Compound; Symmetry; System; Method; Remark; Result
indium arsenide; F-43m; Sn substituting for In at the (111) coherent twin boundary, a rotation twin, charge +1; r²SCAN; -; "tin Bader net charge at the nearest site to the fault plane 0.84 e; d_NN(Sn), site closest to fault plane 2.643 Å; Bader charge of Sn far from the fault 0.84 e; Sn nearest-neighbour distance far from the fault plane 2.641 Å"
gas-phase dissociation BCl3(PH3)⁺ (in loosely held pieces) → BCl2(PH3) + Cl⁺; -; -; ωB97M-V//ωB97X-D3(BJ); "not checked against measurements; DFT may falsely share the charge between the ion's pieces"; D(0 K) 8.07 eV
surface step MoF5* + SiI3* → MoF4* + SiFI3* on the silicon-terminated (110) face of Mo3Si; -; -; harmonic transition-state theory on optB88-vdW//rev-vdW-DF2; the same calculation in rev-vdW-DF2 missed its lab check on barriers; "log10 of the forward reaction rate per site in s⁻¹ at unit coverages and 200 °C -0.3; log10 of the forward reaction rate per site in s⁻¹ at unit coverages and 300 °C 2.0; log10 of the forward reaction rate per site in s⁻¹ at unit coverages and 400 °C 3.6"
amorphous HfO2 film surface with an areal OH density of 6.7/nm²; -; "reaction O-H* + HfCp2Cl2 → O-Hf(C5H5)Cl2* + CpH (HfCp2Cl2 = dichlorobis(cyclopentadienyl)hafnium) at a full inhibitor layer of butanethiol (bound by BuSH + OH* → C4H9S* + H2O; 3.3 per nm²), less one molecule per cell,, 1.19 nm² cell, gas at 10 Pa"; transition-state theory on r2SCAN+rVV10; "not checked against measurements; from a constrained structure, not a true saddle; one patch of a glass that a learned potential made; with estimated vibrations"; "log10 of the pre-exponential factor for the reaction from the adsorbed state in s⁻¹ at 250 °C 11.6; base-10 logarithm of the unimolecular rate constant from the adsorbed state in s⁻¹ at 250 °C 0.4"
amorphous Al2O3 film surface with an areal OH density of 7.2/nm²; -; "MoO2Cl2 adsorbed on a full inhibitor layer of CF3COOH (bound by CF3COOH + OH* → C2O2F3* + H2O; 3.6 per nm²), 1.11 nm² cell"; transition-state theory on HSE06-D3(BJ)//r2SCAN+rVV10; "not checked against measurements; one patch of a glass that a learned potential made; the slab has a lower form; with estimated vibrations"; "Arrhenius E_a for molecular desorption at 400 °C 0.69 eV; base-10 logarithm of the rate constant for desorption of the intact molecule in s⁻¹ at 250 °C 11.1; base-10 logarithm of the rate constant for desorption of the intact molecule in s⁻¹ at 400 °C 12.6"
cyclo[CCHCHCHCH] adsorbed on Si-terminated ZrSi2(021) (axes c < a < b); -; -; rev-vdW-DF2; -; "minimum adsorbate–surface C–Si distance 1.86 Å; minimum adsorbate–surface C–Zr distance 2.39 Å; longest intra-adsorbate C-C bond length 1.44 Å; d(C–H) in the adsorbate 1.09 Å"
tetragonal Hf0.5Zr0.5O2:Ge (P42/nmc, Ge at 6.25% of cations); -; clamped to the polar phase's (111) plane at +2% biaxial strain, in its own lowest orientation, one quasi-random Hf15Zr15Ge2O64 cell; r2SCAN+rVV10; "this method missed its lab check; the tetragonal cell is distorted, and is tetragonal only on average"; energy relative to the polar orthorhombic Pca2_1 film -8.1 meV per formula unit
a shorted capacitor of polar (Pca21) Hf0.5Zr0.5O2 (001) between Mo(110) electrodes; -; 8 cation planes thick, ordered alloy, bcc Mo strained to fit the film, abrupt single-domain model, polarization counted from cubic fluorite, with 1/2 F added for each outermost cation at its top interface, polarized away from the top interface; LDA on r2SCAN+rVV10 geometries; not checked against measurements; internal electric field along the film normal (positive along the polarization) 0.6 MV/cm
CHOH–NiSi(010) adsorption system (nickel/silicon surface termination, Miller indices in the b < a < c setting); -; -; rev-vdW-DF2; -; "minimum adsorbate–surface C–Si distance 1.96 Å; minimum adsorbate–surface O–Ni distance 2.09 Å; d(C–H) in the adsorbate 1.10 Å; d(C–O) in the adsorbate 1.48 Å; d(O–H) in the adsorbate 0.98 Å"
gaseous tris(dimethylamido)(isopropyl)tin (Sn(iPr)(NMe2)3); -; "N atom (bonded to 2 C and Sn; one of 3 alike), isolated molecule"; r2SCAN on r2SCAN+rVV10 geometries; -; "Bader charge on N in the ground state -1.28 e; Q_Bader of N (final state, incl. core-hole charge) -1.19 e"
cyclo[C(CH2CH3)CH2CH2CHCHCH]* → cyclo[C(CH2CH3)CH2CHCHCHCH]* + H* on Ru(10-11); -; -; harmonic transition-state theory on r2SCAN+rVV10//rev-vdW-DF2; the same calculation in rev-vdW-DF2 missed its lab check on barriers; "lg(k_fwd/s⁻¹) at 200 °C 13.0; lg(k_fwd/s⁻¹) at 300 °C 13.1; lg(k_fwd/s⁻¹) at 400 °C 13.1; log10 of the reverse rate coefficient in s⁻¹ per surface site at 300 °C, for unit coverages of the reacting species 5.8; log10 of the reactive sticking coefficient at 300 °C 0.0"
wurtzite Al0.67Sc0.33N with Y on 8.33% of the cation sites; -; (0001) film at 0% biaxial strain, one quasi-random Al28Sc16Y4N48 cell, uniform polarization reversal through the layered hexagonal structure; GGA-PBEsol; "the same calculation in r2SCAN+rVV10 missed its lab check; real films switch at far lower fields"; "forward intrinsic coercive field (maximum-slope estimate from the switching path) 18.1 MV/cm; intrinsic E_c from the steepest slope of the path (backward) 18.2 MV/cm"